We ran DFT (PBEsol) on hexagonal Zr₃Ti₃Sn₂P (space group P-62m, No. 189) and found that its lowest zone-centre optic mode frequency (negative when imaginary) is 111.4 cm-1. When tetragonal CaLaRu₂Sn₂ (space group P4mm, No. 99) is calculated with hybrid DFT (HSE06), the lowest zone-centre optic mode frequency (negative when imaginary) is 84.73 cm-1. We ran hybrid DFT (HSE06) on tetragonal Ti₃ReCo₂ (space group P4/mmm, No. 123) and found that its lowest zone-centre optic mode frequency (negative when imaginary) is 107.2 cm-1. When tetragonal LaOsSi₃ (space group I4mm, No. 107) (-3% biaxial strain in (001), no Poisson relaxation) is calculated with hybrid DFT (HSE06), the lowest zone-centre optic mode frequency (negative when imaginary) is 137.9 cm-1. When tetragonal Cs₂CaH₂F₂ (space group I4/mmm, No. 139) (at p = 4 GPa) is calculated with PET-MAD-S 1.6+D3(BJ) (machine-learned potential), the lowest zone-centre optic mode frequency (negative when imaginary) is 60.15 cm-1. When β-WB (space group Cmcm, No. 63) (+2.4% strain along [010], no Poisson relaxation) is calculated with DFT (r2SCAN), the lowest zone-centre optic mode frequency (negative when imaginary) is 137.6 cm-1. When LiH2I (space group Pmmn) is calculated with rVV10, the lowest zone-centre optic mode frequency (negative when imaginary) is -187.8 cm-1. When 15R-ZnS (+4.5% biaxial strain parallel to (0001)) is calculated with DFT (r2SCAN), the lowest zone-centre optic mode frequency (negative when imaginary) is 50.67 cm-1. When orthorhombic SrPdH₄ (space group Immm, No. 71) is calculated with DFT (PBEsol), the lowest zone-centre optic mode frequency (negative when imaginary) is 109.4 cm-1, the average ε∞ is 5.863 and the direction-averaged n(0) is 2.421. When MnNiO2 (space group Cmmm) (at 12 GPa) is calculated with DFT (r2SCAN), the lowest zone-centre optic mode frequency (negative when imaginary) is 132.0 cm-1. We ran hybrid DFT (HSE06) on BaAg2SiSe4 (space group I-42m) (+1.5% biaxial strain in the (001) plane, other dimensions held) and found that its lowest zone-centre optic mode frequency (negative when imaginary) is 14.82 cm-1. When rhombohedral VInO₂ (space group R-3m, No. 166) is calculated with MACE-MPA-0 (machine-learned potential), the lowest zone-centre optic mode frequency (negative when imaginary) is 51.34 cm-1. When tetragonal Rb₂AsCl₅ (space group I4mm, No. 107) is calculated with MACE-MPA-0 (machine-learned potential), the lowest zone-centre optic mode frequency (negative when imaginary) is 33.69 cm-1. We ran rVV10 on triclinic AuTeH (space group P-1, No. 2) and found that its lowest zone-centre optic mode frequency (negative when imaginary) is 32.33 cm-1. We ran PET-MAD-S 1.6 (machine-learned potential) on tetragonal BaZnGa₂Al (space group I-4m2, No. 119) (uniaxial [001] strain of -1%) and found that its lowest zone-centre optic mode frequency (negative when imaginary) is 62.48 cm-1. We ran DFT (r2SCAN) on tetragonal InAl₃Sb₄ (space group I-42m, No. 121) (+2% biaxial strain in (100), no Poisson relaxation) and found that its lowest zone-centre optic mode frequency (negative when imaginary) is 63.22 cm-1. We ran DFT (PBEsol) on orthorhombic InGa₃PAs₃ (space group Pmm2, No. 25) and found that its lowest zone-centre optic mode frequency (negative when imaginary) is 50.76 cm-1. When SnO (space group Pca21) (at 4 GPa) is calculated with rVV10, the lowest zone-centre optic mode frequency (negative when imaginary) is 37.26 cm-1. When cubic Cu₃PTe₄ (space group P-43m, No. 215) is calculated with DFT-LDA, the lowest zone-centre optic mode frequency (negative when imaginary) is 50.42 cm-1. When monoclinic In₅GaAs₂Bi₄ (space group C2, No. 5) is calculated with DFT (PBEsol), the lowest zone-centre optic mode frequency (negative when imaginary) is 23.16 cm-1. We ran DFT (r2SCAN) on tetragonal KRbMg₂As₂ (space group P4mm, No. 99) and found that its lowest zone-centre optic mode frequency (negative when imaginary) is 78.96 cm-1, its orientation-averaged phonon thermal conductivity at 300 K is 3.049 W m⁻¹ K⁻¹, its lattice thermal conductivity perpendicular to the c axis at 300 K is 4.070 W m⁻¹ K⁻¹, its phonon thermal conductivity along the c-axis at 300 K is 1.006 W m⁻¹ K⁻¹ and its average lattice thermal conductivity of the isotopically pure crystal at 300 K is 3.103 W m⁻¹ K⁻¹. We ran DFT (PBEsol) on cubic NbRu₂Al (space group Fm-3m, No. 225) (+1.5% biaxial strain in (001), no Poisson relaxation) and found that its lowest zone-centre optic mode frequency (negative when imaginary) is 186.0 cm-1. We ran DFT (r2SCAN) on monoclinic GaAlB₂As₄ (space group Cm, No. 8) (cell parameters taken from GaAlB₂P₄) and found that its lowest zone-centre optic mode frequency (negative when imaginary) is 56.63 cm-1. We ran DFT (PBEsol) on rhombohedral Zn₂SeTe (space group R3m, No. 160) and found that its lowest zone-centre optic mode frequency (negative when imaginary) is 45.09 cm-1.